crystal  symmetry  system  method  remark  ²⁷Al C$_{Q}$ [MHz]  ∫(ρ↑ − ρ↓) dV over the atom's Voronoi cell [electrons]
corundum (Al$_{2}$O$_{3}$)  -  Ta substitutional on Al (Ta$_\text{Al}$), charge -3, spin 1/2, about C1 symmetry, nucleus: Al with 4 O at 1.80 to 2.12 Å, 2.67 Å from the atom with the most spin  PBEsol on HSE06 geometries  this charge is never the stable one  8.95  0.048
wurtzite AlN  -  Fe substitutional on Al (Fe$_\text{Al}$), charge -1, spin 2, about Cs symmetry, nucleus: Al with 4 N at 1.84 to 1.91 Å, 3.1 Å from the atom with the most spin, mean of 2 alike  r2SCAN on HSE06 geometries  -  -4.16  0.010
HfZrO$_{4}$  Pc  Al substitutional on Zr next to a Ga substitutional on Hf (Al$_\text{Zr}$–Ga$_\text{Hf}$), polar orthorhombic phase, Hf and Zr in alternate (001) planes, charge -1, spin 1/2, about C1 symmetry, nucleus: Al with 6 O at 1.92 to 2.00 Å, part of the defect, 1.95 Å from the atom with the most spin  DD-PBE0 on HSE06 geometries  this charge is never the stable one  2.85  -0.007